Compound	Symmetry	Method	Result	experimental value
HfO2 (hafnium oxide)	No. 139	r²SCAN	ρ 5.39 g/cm³; ΔE vs. competing phases 223 meV per atom; cohesive energy (E_coh) 7.59 eV per atom	HfO2 (phase not stated): cohesive energy = 7.98 eV per atom (atomization enthalpy at 298 K, from measured heats, thermochemical cycle); HfO2 (tetragonal, P42/nmc): density = 10.01 g/cm³
ZrMn3FePt5	Pm	r²SCAN	ρ 13.98 g/cm³; cohesive energy (E_coh) 5.57 eV per atom; electronic DOS g(EF) 0.305 per eV per atom	-
Eu4Cl7F	Pmn21	r2SCAN+rVV10	ρ 5.25 g/cm³; ΔE vs. competing phases 32 meV per atom; cohesive energy (E_coh) 4.63 eV per atom	-
NaMgH3 (sodium magnesium hydride)	No. 62	r²SCAN	ρ 1.52 g/cm³; ΔE vs. competing phases -23 meV per atom; cohesive energy (E_coh) 2.26 eV per atom	-
YOs4B4	No. 137	r²SCAN	ρ 13.89 g/cm³; ΔE vs. competing phases 112 meV per atom; cohesive energy (E_coh) 7.13 eV per atom; electronic DOS g(EF) 0.45 per eV per atom	-
MnThO	No. 129	r2SCAN+rVV10	ρ 8.29 g/cm³; cohesive energy (E_coh) 6.02 eV per atom; electronic DOS g(EF) 0.413 per eV per atom	-
Sc2TeO6 (scandium tellurate)	No. 136	r²SCAN	ρ 4.90 g/cm³; ΔE vs. competing phases 11 meV per atom; cohesive energy (E_coh) 5.73 eV per atom	-
ScCrBr6	P-31c	r2SCAN+rVV10	ρ 4.21 g/cm³; ΔE vs. competing phases 12 meV per atom; cohesive energy (E_coh) 3.61 eV per atom	-
Cu2MgMn3O8	No. 166	GGA-PBE	ρ 5.12 g/cm³; cohesive energy (E_coh) 4.82 eV per atom	-
TlF (thallium fluoride)	No. 225	GGA-PBE	ρ 8.06 g/cm³; ΔE vs. competing phases 36 meV per atom; cohesive energy (E_coh) 3.28 eV per atom	TlF (Pbcm): cohesive energy = 582 kJ/mol (heats of formation); TlF (α): density = 8.36 g/cm³
SmZnSb2	P4/nmm	r²SCAN	ρ 7.55 g/cm³; ΔE vs. competing phases 112 meV per atom; electronic DOS g(EF) 0.43 per eV per atom	-
SrZnF4	I41/a	r²SCAN	ρ 4.41 g/cm³; ΔE vs. competing phases 17 meV per atom; cohesive energy (E_coh) 4.53 eV per atom	-
MoMn3B4	Pm	r²SCAN	ρ 6.97 g/cm³; ΔE vs. competing phases 24 meV per atom; cohesive energy (E_coh) 5.47 eV per atom; electronic DOS g(EF) 0.24 per eV per atom	-
alpha-PbO2-type germanium dioxide	-	r²SCAN	ρ 6.35 g/cm³; ΔE vs. competing phases 36 meV per atom; cohesive energy (E_coh) 4.97 eV per atom	GeO2 (phase not stated): cohesive energy = 340.9 kcal/mol (atomization energy per formula unit); GeO2 (rutile, P42/mnm): density = 6.2777 g/cm³ (298 K, X-ray density)
Gd2Y4O9	C2/m	GGA-PBE	ρ 6.33 g/cm³; ΔE vs. competing phases 45 meV per atom; cohesive energy (E_coh) 6.98 eV per atom	-
Eu2Sc2O5	No. 46	r²SCAN	ρ 5.97 g/cm³; ΔE vs. competing phases 67 meV per atom; cohesive energy (E_coh) 6.41 eV per atom	-
RbNbCl3	No. 187	r2SCAN+rVV10	ρ 3.70 g/cm³; ΔE vs. competing phases 131 meV per atom; cohesive energy (E_coh) 4.04 eV per atom	-
CrRhO3	No. 161	GGA-PBE	ρ 6.52 g/cm³; ΔE vs. competing phases 67 meV per atom; cohesive energy (E_coh) 5.16 eV per atom	-
Cs2O (cesium oxide)	No. 225	r2SCAN+rVV10	ρ 5.20 g/cm³; ΔE vs. competing phases 62 meV per atom; cohesive energy (E_coh) 2.60 eV per atom	Cs2O (CdI2 type): cohesive energy = 173 kcal/mol, or 2.501 eV per atom; Cs2O (R-3m): density = 4.65 g/cm³
RbCrCl3	No. 140	r2SCAN+U+rVV10	ρ 3.27 g/cm³; electronic DOS g(EF) 0.028 per eV per atom	-
Rb3NaHf2S6	C2/m	r²SCAN	ρ 4.55 g/cm³; cohesive energy (E_coh) 4.52 eV per atom	-
RbPd4As2	R-3m	r²SCAN	ρ 7.27 g/cm³; cohesive energy (E_coh) 3.63 eV per atom; electronic DOS g(EF) 0.754 per eV per atom	-
MgCO3	R32	optB86b-vdW	ρ 2.86 g/cm³	MgCO3 (R-3c): density = 2958 kg/m³ (293 K)
KZnAs	P-6m2	r²SCAN	ρ 3.76 g/cm³; ΔE vs. competing phases 9 meV per atom; cohesive energy (E_coh) 2.33 eV per atom	-